DFT results

According to r2SCAN, Ni2ZrSi (P63/mmc) has a mean Bader charge (Ni) of -0.81 e, a mean Bader charge (Zr) of 1.70 e and a mean Bader charge (Si) of -0.08 e.
At the r2SCAN+rVV10 level, Cs2AcBiS4 (P2/m) shows a mean Bader charge (Cs) of 0.79 e, a mean Bader charge (Bi) of 1.37 e, a mean Bader charge (Ac) of 2.06 e and a mean Bader charge (S) of -1.25 e.
According to r2SCAN+rVV10, C14H14CuIN2O2 (Pc) has a mean Bader charge (N) of -1.31 e, a mean Bader charge (H) of 0.08 e, a mean Bader charge (Cu) of 0.60 e, a mean Bader charge (C) of 0.27 e, a mean Bader charge (O) of -1.19 e and a mean Bader charge (I) of -0.53 e.
According to r2SCAN, Sr2Pd6Si (R-3m) has a mean Bader charge (Sr) of 1.36 e, a mean Bader charge (Pd) of -0.59 e and a mean Bader charge (Si) of 0.80 e.